First-principles data

1. LiNiNpS3 (P21/m): r2SCAN meta-GGA average Bader charge of Li 0.91 e, average Bader charge of Ni 0.55 e, average Bader charge of Np 1.91 e, average Bader charge of S -1.12 e
2. Ga2NpF6 (P-3m1): r2SCAN+rVV10 average Bader charge of Ga 0.88 e, average Bader charge of Np 2.79 e, average Bader charge of F -0.76 e
3. C₁₃H₉IN₂O₂ (P-1, No. 2): r2SCAN+rVV10 average Bader charge of C 0.08 e, average Bader charge of H 0.08 e, average Bader charge of O -0.50 e, average Bader charge of N -0.46 e, average Bader charge of I 0.13 e
4. Cs5NpO5 (C2/m): r2SCAN+U average Bader charge of Cs 0.66 e, average Bader charge of Np 2.74 e, average Bader charge of O -1.21 e
5. Al₂MgY (P4/mmm, No. 123): r2SCAN meta-GGA average Bader charge of Y 1.27 e, average Bader charge of Mg 1.40 e, average Bader charge of Al -1.34 e
6. CaGa₂Mg (P4/mmm, No. 123): r2SCAN meta-GGA average Bader charge of Ca 1.30 e, average Bader charge of Mg 1.53 e, average Bader charge of Ga -1.41 e
7. Mg₅SrY₄ (P4/mmm, No. 123): r2SCAN meta-GGA average Bader charge of Sr 1.12 e, average Bader charge of Y 0.98 e, average Bader charge of Mg -1.00 e
8. Ca₃EuI₂N₂ (Pm, No. 6): r2SCAN meta-GGA average Bader charge of Ca 1.44 e, average Bader charge of Eu 1.36 e, average Bader charge of N -2.01 e, average Bader charge of I -0.83 e
9. AgBaClTe (P4/nmm, No. 129): r2SCAN+rVV10 average Bader charge of Ag 0.09 e, average Bader charge of Ba 1.51 e, average Bader charge of Te -0.80 e, average Bader charge of Cl -0.80 e
10. CuGaZr (P6₃/mmc, No. 194): r2SCAN meta-GGA average Bader charge of Zr 1.49 e, average Bader charge of Cu -0.78 e, average Bader charge of Ga -0.71 e
11. AuLaSe₃Sr (P2₁/m, No. 11): r2SCAN+rVV10 average Bader charge of Sr 1.52 e, average Bader charge of La 1.82 e, average Bader charge of Au -0.16 e, average Bader charge of Se -1.06 e
12. GaGe₂La₄ (I-42d, No. 122): r2SCAN meta-GGA average Bader charge of La 1.32 e, average Bader charge of Ga -1.63 e, average Bader charge of Ge -1.83 e